DFT results

Crystal	Symmetry	Case	Functional	Average volume per atom [Å³ per atom]
In$_{2}$S$_{2}$Se	Cc, no. 9	-4.5% biaxial strain in the (001) plane	PET-MAD-S 1.6 (machine-learned potential)	22.2
NbTaO$_{4}$	Cmmm, no. 65	at 6 GPa	SevenNet-l3i5 (machine-learned potential)	11.9